Calculated properties

Compound & Symmetry & Theory & Result \\
\hline
Sc$_{2}$Co$_{2}$In & P4/mbm, tetragonal & r²SCAN & density 6.17 g/cm³; energy above competing phases 96 meV/atom; cohesive energy 4.28 eV/atom; states at Fermi level 0.78 per eV per atom \\
Mn$_{3}$S$_{16}$ & P1, triclinic & GGA-PBE & net moment 0.00 μB/atom \\